Computed values

Formula, Case, Functional, Remark, Mean F-Al ICOHP for added F bonded to 2 Al [eV], ICOBI-derived mean bond order of F–Al bonds formed by added F having 2 Al in the first coordination shell
"AlN(0001), with three F for every four top Al atoms, after replacing 2.0 N per nm² by 3 F each", 1.00 nm² cell, r2SCAN+rVV10, "a rebuilt layer, which a real surface needn't reach; from a provisional projection; the polar slab has an unscreened field", -4.62, 0.37